With DFT-r2SCAN, we obtain for the sodium copper fluoride Na4CuF6 (P-1) (remark: the magnetic order is undecided) a largest atomic magnetic moment of 0.76 Bohr magnetons, a magnetisation μ0M of 0.08 T and a min(E_non-FM) − EFM of 0.0 meV per magnetic atom.

Calculations on the magnesium copper boride Mg3CuB4 (P-6m2) with DFT-r2SCAN yield a magnetic moment of 0.00 μ_B/atom.

With r2SCAN+U, we obtain for the lithium copper cobalt fluoride LiCuCoF6 (P42nm) a computed energy band gap of 0.60 eV.

In experiments on Sr2LaFe3O9 (phase not stated), the ordered moment is 2.8 μB (for Fe, Fe5+ site, charge-ordered state, approximate, neutron diffraction). With r2SCAN+U, we obtain for Sr2LaFe3O9 (P-3m1) (remark: the magnetic order is undecided) a largest atomic magnetic moment of 3.71 Bohr magnetons and a magnetisation μ0M of 0.00 T.